Computed values

According to DFT (PBEsol), a neutral Ga vacancy in Ag4GaSn in C2/m (24-atom supercell) has a DOS near EF (about ±0.4 eV) of 0.302 states/eV per atom.

According to r2SCAN meta-GGA, Sc6IrO12 in R-3 (remark: doubtful: two programs disagree under PBEsol) has a highest spin moment of any atom of 1.368 μ_B.

According to r2SCAN meta-GGA, the (100) surface of Y2Sb in I4/mmm (6.6 Å film) has a ⟨dNN⟩ of 3.167 Å, a slab thickness d between the centres of the outermost atoms of 5.295 Å and a minimum nearest-neighbour distance of 3.103 Å.

At the DFT (PBEsol) level, a (001)-oriented IrAsTe surface in P2_1/c (t_film = 12.4 Å) shows a surface formation energy of 1.05 J/m^2.

At the r2SCAN meta-GGA level, a neutral O vacancy (1-fold site) in potassium indium double tungstate (KInW2O8) in P-3m1 (36 atoms per supercell, pure elements as reference) shows an E_form of 4.91 eV.

At the MS0 level, Sn incorporated on the Se sublattice (site 4 of 4) in niobium(IV) selenide (NbSe2) in P-6m2 (1 of 24 replaced) (remark: doubtful: it includes the strain energy of another functional's geometry) shows a substitutional energy of 1.77 eV.

According to TPSS, neutral antisite Si on the Sn sublattice in Si2GeSn in P-3m1 (32 atoms per supercell, pure elements as reference) (remark: doubtful: it includes the strain energy of another functional's geometry) has an E_form of -0.30 eV.

According to r2SCAN meta-GGA, a (11-20)-oriented MgGa surface in P-6m2 (t_film = 6.3 Å) has a ⟨dNN⟩ of 2.759 Å, a slab thickness d between the centres of the outermost atoms of 4.613 Å and a minimum nearest-neighbour distance of 2.726 Å.